Calculated properties

| compound | symmetry | case | functional | remark | result |
|---|---|---|---|---|---|
| Sc6PtSe2 | P-62m | neutral Sc vacancy (11-fold site), 27-atom cell | r²SCAN | - | mean outward shift of the defect site's first shell of neighbours -0.036 Å; largest shift of a host atom 0.545 Å |
| Hf2Pt9Ga | P4/mmm | neutral antisite Pt on the Hf sublattice, 24-atom supercell | r²SCAN | - | mean outward shift of the defect site's first shell of neighbours 0.007 Å; largest shift of a host atom 0.153 Å |
| RhNiZn2 | P4/mmm | neutral antisite Zn on the Rh sublattice, 32-atom supercell | r²SCAN | - | mean outward shift of the defect site's first shell of neighbours 0.025 Å; largest shift of a host atom 0.049 Å |
| YTaCo4B4 | P4/mmm | neutral B vacancy (5-fold site), 40-atom cell | r²SCAN | - | mean outward shift of the defect site's first shell of neighbours 0.009 Å; largest shift of a host atom 0.073 Å |
| hcp Rb | P63/mmc | neutral Rb vacancy, 36-atom cell | r²SCAN | - | mean outward shift of the defect site's first shell of neighbours -0.052 Å; largest shift of a host atom 0.055 Å |
| Ca2IrSn8 | P4/mmm | neutral Sn vacancy (site 2 of 3), 33-atom supercell | r²SCAN | - | mean outward shift of the defect site's first shell of neighbours -0.062 Å; largest shift of a host atom 0.172 Å |
| Ti3Cu | Pm-3n | neutral Ti-on-Cu antisite, 32-atom cell | r²SCAN | - | mean outward shift of the defect site's first shell of neighbours 0.037 Å; largest shift of a host atom 0.054 Å |
| K3ReC4N4O2 | P-1 | neutral C vacancy (site 2 of 2), 28-atom supercell | HSE | - | mean outward shift of the defect site's first shell of neighbours -1.111 Å; largest shift of a host atom 1.126 Å |
| Ba2MoO4 | I4/mmm | neutral Mo vacancy, 35-atom supercell | r²SCAN | - | mean outward shift of the defect site's first shell of neighbours 0.236 Å; largest shift of a host atom 0.406 Å |
| MgTi2Pt2 | P4/mbm | neutral antisite Mg on the Ti sublattice, 30-atom supercell | r²SCAN | - | mean outward shift of the defect site's first shell of neighbours 0.026 Å; largest shift of a host atom 0.113 Å |
| Ga3Al3NAs5 | Pm | neutral antisite Ga on the Al sublattice (next to 1 N), 24-atom supercell | r²SCAN | doubtful: the result may have an error that comes from the set-up or the analysis | mean outward shift of the defect site's first shell of neighbours 0.039 Å |
| ScHf3N2 | P-3m1 | neutral Sc-on-Hf antisite, 36-atom cell | r²SCAN | - | mean outward shift of the defect site's first shell of neighbours 0.020 Å; largest shift of a host atom 0.036 Å |
| Sr2NiGe2 | C2/m | neutral Ni vacancy, 30-atom supercell | r²SCAN | - | mean outward shift of the defect site's first shell of neighbours 0.300 Å; largest shift of a host atom 0.373 Å |
| KBa4Bi3O | I4/mcm | neutral O vacancy, 36-atom cell | r²SCAN | - | mean outward shift of the defect site's first shell of neighbours 0.307 Å; largest shift of a host atom 0.325 Å |
| Zn6S5Te | C2 | neutral Zn vacancy (site 2 of 3), 36-atom supercell | r²SCAN | - | mean outward shift of the defect site's first shell of neighbours 0.015 Å; largest shift of a host atom 0.139 Å |
| MnAu2 | Pnma | neutral Mn vacancy, 24-atom supercell | r²SCAN | - | mean outward shift of the defect site's first shell of neighbours -0.029 Å; largest shift of a host atom 0.062 Å |